crystal & symmetry & case & functional & formation energy [eV] \\
\hline
CaRh$_2$Ge$_2$ & P4/nmm & neutral vacancy on the Ca sublattice, 30 atoms per supercell, pure elements as reference & r²SCAN & 3.41 \\